Simulation summary

r2SCAN+rVV10 run on gray selenium, +1.6% biaxial strain in the (11-20) plane finished: strain-induced change in total energy = 2.365 meV/atom, mean biaxial stress (tension positive) = 0.916 GPa
r2SCAN+D4 run on trigonal Ga2SeS (P3m1, No. 156), +1.5% uniaxial strain along [1-100], other dimensions held finished: strain-induced change in total energy = 1.778 meV/atom, σ_uniaxial (tensile > 0) = 1.626 GPa
MACE-MPA-0+D3(BJ) (machine-learned potential) run on trigonal SrRuTeO6 (P312, No. 149), -0.8% uniaxial strain along [0001] finished: strain-induced change in total energy = 0.221 meV/atom, σ_uniaxial (tensile > 0) = -0.617 GPa
AM05 run on MgZrN2 (I41/amd), -3% biaxial strain in the (001) plane, other dimensions held finished: strain-induced change in total energy = 38.93 meV/atom, mean biaxial stress (tension positive) = -19.69 GPa